Formula & Case & Theory & Calculated band gap [eV] \\
\hline
Mg$_{8}$Ag$_{6}$Sn & film with its surfaces parallel to the (10$\bar{1}$1) planes, thickness: approx. 13 Å, indexing: ordered cell, substitution: Li for outermost Ag & DFT (r2SCAN) & 0.00 \\